{"compound": "amorphous hydrogenated silicon carbide (a-SiC:H) containing 42 at.% hydrogen (Si40C44H60 model)", "system": "reaction Si-H + HBr → Si-Br + H2 of one molecule with one Si-H bond, H bound to 1 Si is displaced from Si with 1 H and 3 C ligands, at a single representative 1.48 Å bond", "method": "r²SCAN+rVV10", "remark": "barely checked against measurements; the glass is a bond-switching model; probably about 0.2 eV too low, to judge by coupled cluster on molecules", "E(TS) − E(free molecule) − E(empty glass) [eV]": 1.72, "barrier to reaction from the molecule's energetically most favourable state beside the bond [eV]": 1.18}
{"compound": "amorphous TiO2", "system": "reaction Ti-O + H2S → Ti-SH + H-O of one molecule with one Ti-O bond, lowest found in a search over such bonds", "method": "PBE0-D3(BJ) on r²SCAN+rVV10 geometries", "remark": "barely checked against measurements; a learned potential made the glass; probably about 0.2 eV too low, to judge by coupled cluster on molecules; the search is unsure in glasses with a metal; the molecule may have easier ways to react; the attacked bond doesn't fully break; includes a lasting rearrangement of the glass", "E(TS) − E(free molecule) − E(empty glass) [eV]": 0.61}
{"compound": "amorphous silicon oxycarbide with 9% C and no H (modelled as Si42C10O64)", "system": "reaction Si-C + H2S → Si-SH + H-C of one molecule with one Si-C bond, at one 1.88 Å bond picked as typical, with the attacked Si bonded to 2 O and 2 C, and the leaving C to 4 Si at angles of 87°, 109° and 139° to the bond", "method": "PBE0-D3(BJ) on r²SCAN+rVV10 geometries", "remark": "barely checked against measurements; the glass is a bond-switching model; probably about 0.2 eV too low, to judge by coupled cluster on molecules", "E(TS) − E(free molecule) − E(empty glass) [eV]": 1.90, "barrier to reaction from the molecule's energetically most favourable state beside the bond [eV]": 2.40}
{"compound": "organosilicate glass (SiCOH) with one methyl group to each Si (modelled as Si22C22O33H66)", "system": "reaction Si-CH3 + HBr → Si-Br + CH4 of one molecule with one Si-CH3 bond, at one 1.84 Å bond picked as typical, with the attacked Si bonded to O at 1.63, O at 1.63, O at 1.63 and C at 1.84 Å, and the leaving C to 3 H and 1 Si at angles of 111°, 111° and 111° to the bond", "method": "r²SCAN on r²SCAN+rVV10 geometries", "remark": "barely checked against measurements; the glass is a bond-switching model; probably about 0.2 eV too low, to judge by coupled cluster on molecules", "E(TS) − E(free molecule) − E(empty glass) [eV]": 1.86, "barrier to reaction from the molecule's energetically most favourable state beside the bond [eV]": 1.72}
{"compound": "Y2Si2O7 with an amorphous structure", "system": "reaction Y-O + NH3 → Y-NH2 + H-O of one molecule with one Y-O bond, reacting bond 2.26 Å long, chosen for low transition-state and product energies, attacked atom Y bonded to 8 O, leaving atom O bonded to 1 Si and 2 Y, angles 98° and 141° to the bond", "method": "PBE0-D3(BJ) on r²SCAN+rVV10 geometries", "remark": "barely checked against measurements; a learned potential made the glass; other bonds change too; probably about 0.2 eV too low, to judge by coupled cluster on molecules; the search is unsure in glasses with a metal; the attacked bond doesn't fully break", "E(TS) − E(free molecule) − E(empty glass) [eV]": -0.18, "barrier to reaction from the molecule's energetically most favourable state beside the bond [eV]": 0.62}
{"compound": "Na2Si2O5 with an amorphous structure", "system": "reaction Na-O + NH3 → Na-NH2 + H-O of one molecule with one Na-O bond, one scissile bond of 2.27 Å picked for a low-energy TS, attacked Na centre bearing 4 O, departing O bearing 1 Si and 3 Na at 88°, 120° and 139° to the scissile bond", "method": "r²SCAN+rVV10", "remark": "barely checked against measurements; a learned potential made the glass; other bonds change too; probably about 0.2 eV too low, to judge by coupled cluster on molecules; the search is unsure in glasses with a metal; includes a lasting rearrangement of the glass; a higher saddle may lie on the way", "E(TS) − E(free molecule) − E(empty glass) [eV]": 0.34}
{"compound": "amorphous La2Si2O7", "system": "reaction Si-O + HF → Si-F + H-O of one molecule with one Si-O bond, at one 1.64 Å bond picked for a low product, with the attacked Si bonded to 4 O, and the leaving O to 1 Si and 2 La at angles of 96° and 108° to the bond", "method": "r²SCAN on r²SCAN+rVV10 geometries", "remark": "barely checked against measurements; a learned potential made the glass; other bonds change too; probably about 0.2 eV too low, to judge by coupled cluster on molecules; the search is unsure in glasses with a metal; the highest of 2 saddles; a higher saddle may lie on the way", "E(TS) − E(free molecule) − E(empty glass) [eV]": 0.44}
{"compound": "amorphous La2O3", "system": "reaction La-O + H2 → La-H + H-O of one molecule with one La-O bond, at one 2.31 Å bond picked as typical, with the attacked La bonded to 5 O, and the leaving O to 4 La at angles of 98°, 103° and 124° to the bond", "method": "PBE0-D3(BJ) on r²SCAN+rVV10 geometries", "remark": "barely checked against measurements; a learned potential made the glass; other bonds change too; probably about 0.2 eV too low, to judge by coupled cluster on molecules; the search is unsure in glasses with a metal; the attacked bond doesn't fully break", "E(TS) − E(free molecule) − E(empty glass) [eV]": 0.69, "barrier to reaction from the molecule's energetically most favourable state beside the bond [eV]": 0.16}
{"compound": "Al2SiO5 with an amorphous structure", "system": "reaction Al-O + NH3 → Al-NH2 + H-O of one molecule with one Al-O bond, lowest-lying among such bonds considered", "method": "r²SCAN on r²SCAN+rVV10 geometries", "remark": "barely checked against measurements; a learned potential made the glass; probably about 0.2 eV too low, to judge by coupled cluster on molecules; the search is unsure in glasses with a metal; the attacked bond doesn't fully break", "E(TS) − E(free molecule) − E(empty glass) [eV]": -0.12}
{"compound": "borosilicate glass with four B to 15 Si (modelled as Si30B8O72)", "system": "reaction Si-O + NH3 → Si-NH2 + H-O of one molecule with one Si-O bond, lowest found in a search over such bonds", "method": "r²SCAN+rVV10", "remark": "barely checked against measurements; the glass is a bond-switching model; probably about 0.2 eV too low, to judge by coupled cluster on molecules", "E(TS) − E(free molecule) − E(empty glass) [eV]": 0.27}
{"compound": "silicon-rich hydrogenated amorphous silicon nitride (SiN:H) with 13% H (modelled as Si52N56H16)", "system": "reaction Si-H + HCl → Si-Cl + H2 of one molecule with one Si-H bond, lowest found in a search over such bonds", "method": "rev-vdW-DF2 on r²SCAN+rVV10 geometries", "remark": "barely checked against measurements; the glass is a bond-switching model; probably about 0.2 eV too low, to judge by coupled cluster on molecules; the molecule may have easier ways to react", "E(TS) − E(free molecule) − E(empty glass) [eV]": 0.07}
{"compound": "β-Si3N4(0001) with 6.0 × 10¹⁴ NH2/cm² and 6.0 × 10¹⁴ NH/cm²", "system": "etch step (*N)2(*NH)SiH + HCl(g) → (*N)2(*NH)SiCl + H2(g) (HCl replacing H), periodic slab with a lateral area of 1.50 nm²", "method": "rev-vdW-DF2//r²SCAN+rVV10", "remark": "r2SCAN+rVV10 missed its lab check on barriers; a higher saddle may lie on the way", "relative TS energy (separated reactants = 0) [eV]": 0.80, "reverse activation energy relative to the adsorbed products [eV]": 1.86}